HSE12s gives the (110) surface of Ta4W3Mo4 (space group C2/m) (13.3 Å film) a DOS near E_F (about ±0.2 eV) of 0.583 states/eV per atom.
HSE06 gives a 2D slab of triclinic PtTeCl2 (space group P-1, triclinic) (2 layers thick) a computed band-gap energy of 2.09 eV.